[DFT (r2SCAN)] Mn-Cu compound MnCu in P4/mmm, tetragonal: ΔEf = -0.03 eV/atom
[DFT (r2SCAN)] copper gold sulfide CuAuS in Cmcm, orthorhombic: density ρ = 7.86 g/cm^3, energy relative to the most stable decomposition products = 40 meV atom⁻¹, E_coh per atom = 3.58 eV/atom
[r2SCAN+rVV10] scandium nickel telluride Sc6NiTe2 in P-62m, hexagonal, (11-20) facet: surface energy σ = 1.16 J/m2
[r2SCAN+rVV10] yttrium nitride Y3N2 in R-3m, rhombohedral, (0001) facet: work function Φ = 3.62 eV